Calculations on one He atom in glassy MgSiO3 (solute at rest in its lowest-energy site in one amorphous cell, centred 2.35 Å from the nearest atom of the solute-free host, minimum solute–host separation r(He–Mg) = 2.35 Å) with r2SCAN+rVV10 (remark: a learned potential made the glass) yield a harmonic wavenumber of the guest with the glass held still (highest mode) of 310 cm-1, a harmonic wavenumber of the guest with the glass held still (2nd highest mode) of 210 cm-1 and a harmonic wavenumber of the guest with the glass held still (3rd highest mode) of 70 cm-1. With r2SCAN+rVV10, we obtain for one Cl2 molecule in organosilicate glass (SiCOH) with CH3/Si = 1 (Si22C22O33H66 model) (saddle point at a single cell's diffusion bottleneck, whose center is 1.09 Å from the closest atom of the guest-free glass, closest contact d(Cl–H) = 2.66 Å) (remark: the glass is a bond-switching model; for the intact gas, which may also react with the glass; a lower path may be missing) a harmonic wavenumber of the guest with the glass held still (highest mode) of 560 cm-1, a harmonic wavenumber of the guest with the glass held still (2nd highest mode) of 170 cm-1, a harmonic wavenumber of the guest with the glass held still (3rd highest mode) of 120 cm-1, a harmonic wavenumber of the guest with the glass held still (4th highest mode) of 100 cm-1 and a harmonic wavenumber of the guest with the glass held still (5th highest mode) of 90 cm-1.